Computed values

wurtzite AlN [P63mc], Si on Al's site next to a vacancy of Al, charge -1, spin 1/2, about C1 symmetry, nucleus: N with 4 Al at 1.88 to 1.90 Å, 2.9 Å from the atom with the most spin | r2SCAN on HSE06 geometries (remark: in a test radical the isotropic part was over 25% off the all-electron value) | isotropic ¹⁴N hyperfine coupling a 4.43 MHz | axial ¹⁴N hyperfine coupling b (A∥ = a + 2b) 1.96 MHz